PBEsol run on tetragonal Ti2PtSi2 [P4/mbm, no. 127] (remark: without LO-TO splitting) finished: highest Γ-point phonon frequency = 491 cm⁻¹